We ran HSE on the titanium interstitial (Tiᵢ) in c-BAs (defect charge +1, spin magnetic moment 3 μB) and found that its on-site force constant of Ti (in any direction) is 23.3 eV/Å².